DFT results

compound, symmetry, functional, remark, K/G, longitudinal sound velocity v_L [km s⁻¹], transverse elastic wave velocity v_t [km s⁻¹], average acoustic velocity [km s⁻¹], Debye characteristic temperature [K], minimal lattice thermal conductivity (k_min) [W m-1 K-1]
α-zirconium(II) iodide, -, r2SCAN+rVV10, -, 1.69, 2.85, 1.64, 1.82, 170, 0.34
V2MoTe6, C2/m, r2SCAN+rVV10, "metallic, and in good metals electrons carry most of the heat", 1.48, 2.96, 1.77, 1.95, 197, 0.41
Ti5NbC5, C2/m, DFT (r2SCAN), "metallic, and in good metals electrons carry most of the heat", 1.41, 9.34, 5.64, 6.24, 828, 2.3
Cu9Al2Ge, P4/mmm, DFT (r2SCAN), "metallic, and in good metals electrons carry most of the heat", 2.62, 5.34, 2.69, 3.01, 390, 1.1